{"formula": "hydroxylated monoclinic HfO2(-111), with 2.3 terminal OH and 2.3 bridging OH per nm²", "case": "surface Hf atom (bonded to 6 O, and to O of the adsorbate; 1.8 Å below the adsorbate-free surface's top heavy atom; one of 2 alike) beside reacted CO2 (turned into CHO3 (with OH from the slab, on Hf)), coverage 0.76 per nm²", "xc": "r2SCAN ΔSCF on r2SCAN+rVV10 geometries", "remark": "its lab check passed, but had no case like this; other products may be lower; less sure for a transition metal in a compound", "core-level Hf 4f7/2 binding-energy shift (relative to the substrate's own line) [eV]": 0.12, "initial-state part of the Hf 4f7/2 shift (relative to the substrate's own line) [eV]": 0.01, "final-state (screening) part of the Hf 4f7/2 shift (relative to the substrate's own line) [eV]": 0.11}